| crystal | method | remark | shortest distance to an Pd atom at the most stable adsorption site [Å] | h_ad at the global-minimum site (zero at the clean surface's outermost atom) [Å] | Bader charge q in the most favorable site [e] | unsigned Hirshfeld spin moment of the adatom in its ground-state adsorption site [μ_B] |
|---|---|---|---|---|---|---|
| single Nb adatom on the Pd(100) surface | GGA-PBEsol | the adatom is metastable, as it's lower once it enters or rearranges the surface | 2.36 | 1.02 | 1.23 | 0.00 |